Ag5In (C2/m); r²SCAN; E_form: -0.04 eV per atom
WVSi₂ (tungsten vanadium silicide) (P-6m2); HSE (remark: doubtful: it includes the strain energy of another functional's geometry); E_form: -0.17 eV per atom
CsY₂TlSe₄ (cesium yttrium thallium selenide) (P-6m2); LDA; E_form: -1.60 eV per atom
BaBe2As2 (I4/mmm); LDA (remark: doubtful: it includes the strain energy of another functional's geometry); E_form: -0.65 eV per atom
SiGe₃S₄Se₄ (P1); PET-OMAD-S+D3(BJ) (machine-learned potential); E_form: -0.37 eV per atom
Ba₂AlBiO₆ (barium aluminum bismuth oxide) (Fm-3m); SCAN (remark: doubtful: it includes the strain energy of another functional's geometry); E_form: -2.48 eV per atom
NiCuAl (Imm2); PET-OMat-S (machine-learned potential); E_form: -0.35 eV per atom
lithium thioantimonate (I-42m); r2SCAN+D4; E_form: -1.05 eV per atom
Tl₂PbI₄ (thallium lead iodide) (C2/m); HSE; E_form: -0.80 eV per atom
KZn₂BS₃Cl₂ (R32); r2SCAN+D3(BJ)-ATM; E_form: -1.17 eV per atom
B₂NP (R3m); GGA-PBEsol; E_form: -0.40 eV per atom
intermetallic Cr₂Ru (Fd-3m); RPA@r2SCAN; E_form: 0.06 eV per atom